Computed values

C6H10N4 [P2_1/c, no. 14] by r2SCAN+rVV10 → E_form -0.14 eV per atom